compound	symmetry	system	theory	result
trigonal Sr3Se2Te	#164	-	LDA	formation energy -2.00 eV/atom
trigonal SnInSb	#156	-1.5% uniaxial strain along [0001]	HSE06	theoretical energy band gap 0.00 eV
hexagonal InCu3Ag2	#189	-	HSE06	theoretical energy band gap 0.00 eV
rhombohedral ZnCdMg2S4	#160	-	MS0	volume 22.6 Å³ per atom